{"compound": "H-phase Ti2AlN", "system": "neutral antisite N on the Al sublattice, 32-atom simulation cell", "method": "PBE", "D(E) averaged from about 0.4 eV below to about 0.4 eV above E_F [states/eV per atom]": 0.496}
{"compound": "CoNi2PdGe2Si2", "space_group": "Pm", "method": "LAK", "D(E) averaged from about 0.4 eV below to about 0.4 eV above E_F [states/eV per atom]": 0.293}
{"compound": "MgAgAs-type YAuPb", "system": "neutral vacancy on the Au sublattice, 24-atom simulation cell", "method": "WC", "D(E) averaged from about 0.4 eV below to about 0.4 eV above E_F [states/eV per atom]": 0.225}
{"compound": "zirconium nitride Zr2N", "space_group": "P42/mnm", "method": "r²SCAN+rVV10", "D(E) averaged from about 0.4 eV below to about 0.4 eV above E_F [states/eV per atom]": 0.459}
{"compound": "intermetallic WAl12", "space_group": "Im-3", "method": "rSCAN", "D(E) averaged from about 0.4 eV below to about 0.4 eV above E_F [states/eV per atom]": 0.308}
{"compound": "titanium tungsten tantalum silicide TiW2TaSi4", "space_group": "Pmm2", "method": "WC", "D(E) averaged from about 0.4 eV below to about 0.4 eV above E_F [states/eV per atom]": 0.478}
{"compound": "TaSiC2", "space_group": "P63mc", "method": "r²SCAN", "D(E) averaged from about 0.4 eV below to about 0.4 eV above E_F [states/eV per atom]": 0.333}
{"compound": "C54 TiSi2", "space_group": "Fddd", "system": "under -3% of biaxial strain in the (010) plane", "method": "PBE", "D(E) averaged from about 0.4 eV below to about 0.4 eV above E_F [states/eV per atom]": 0.342}
{"compound": "GeC3Si12", "space_group": "Pm", "method": "GFN1-xTB (tight binding)", "D(E) averaged from about 0.4 eV below to about 0.4 eV above E_F [states/eV per atom]": 0.159, "modulus of rigidity (Hill average) [GPa]": 48.83, "isotropic Young's modulus in the Voigt–Reuss–Hill (VRH) scheme [GPa]": 125.4, "largest normal-mode wavenumber at the simulation cell's Brillouin-zone center [cm^-1]": 733.5, "mixing energy relative to GeSi3 and CSi3 in the R3m structure [meV per atom]": 9.183}
{"compound": "zirconium phosphide ZrP2", "space_group": "Pnma", "system": "neutral Zr self-interstitial, 24-atom simulation cell", "method": "PBEsol", "D(E) averaged from about 0.4 eV below to about 0.4 eV above E_F [states/eV per atom]": 0.354}
{"compound": "Mo2Si3C5", "space_group": "R3m", "system": "Sb replacing Si (site 3 of 3), 1-in-12 replacement", "method": "PBE", "D(E) averaged from about 0.4 eV below to about 0.4 eV above E_F [states/eV per atom]": 0.344}
{"compound": "cubic ReO3", "system": "neutral C interstitial, 32-atom simulation cell", "method": "LDA", "remark": "doubtful", "D(E) averaged from about 0.4 eV below to about 0.4 eV above E_F [states/eV per atom]": 0.270}
{"compound": "thorium germanide ThGe2", "space_group": "Cmmm", "system": "Ba replacing Th, doped with 10% barium", "method": "rev-vdW-DF2", "D(E) averaged from about 0.4 eV below to about 0.4 eV above E_F [states/eV per atom]": 0.413}
{"compound": "L10 NiPd", "method": "PBEsol", "D(E) averaged from about 0.4 eV below to about 0.4 eV above E_F [states/eV per atom]": 1.502, "DOS spin polarization near E_F [%]": -56.15, "largest atomic spin magnetic moment [μB]": 0.766, "direction-averaged Drude plasma frequency [eV]": 7.081, "intraband plasma frequency ω_p (E ∥ ab) [eV]": 7.090, "intraband plasma energy for polarisation parallel to the c axis [eV]": 7.065}
{"compound": "anti-NiAs-type NbN", "system": "neutral vacancy on the N sublattice, 36-atom simulation cell", "method": "r²SCAN", "D(E) averaged from about 0.4 eV below to about 0.4 eV above E_F [states/eV per atom]": 0.248}
{"compound": "Li2In2TaNb3N8", "space_group": "C222", "method": "PBEsol", "remark": "doubtful: the average over energy may be far from the value at the Fermi level itself, and can even change the other way", "D(E) averaged from about 0.4 eV below to about 0.4 eV above E_F [states/eV per atom]": 0.271}